Simulation summary

MS0 gives Rb2CoF4 (I4/mmm, #139) a DOS near EF (about ±0.2 eV) of 0.101 states/eV per atom, a spin polarization P close to the Fermi level of 100 % and a largest atomic spin magnetic moment of 0.995 μB.